Computed values

[transition-state theory on r2SCAN+rVV10] dimerized Si(100)-(2×1) with one terminal Si-H bond per dimer atom, etch step (*Si)SiBr3 → *SiBr + SiBr2(g) (SiBr2 leaving; once the site has reacted with 2 HBr), simulation cell of 1.18 nm² (remark: this method missed its lab check on barriers; the products lie above the transition state; the saddle may be that of another motion): log₁₀ k at 25 °C (barrier crossing, k in s⁻¹) = -11.8, log₁₀ k at 250 °C (barrier crossing, k in s⁻¹) = -1.1, log₁₀ k at 600 °C (barrier crossing, k in s⁻¹) = 4.6
[transition-state theory on r2SCAN+rVV10] H-passivated Si(001)-2×1, except at the reaction site, with a single subsurface C atom just below that site, reaction SiHCl3(g) → SiHCl2* + Cl* (dissociative adsorption) at the two atoms of one dimer (bare Si and bare Si), A = 2.36 nm² per surface cell (remark: this method missed its lab check on barriers): base-10 logarithm of the rate constant (s⁻¹) at 800 °C, with the adsorbed state as the initial state = 11.0, base-10 logarithm of the rate constant (s⁻¹) at 1000 °C, with the adsorbed state as the initial state = 11.2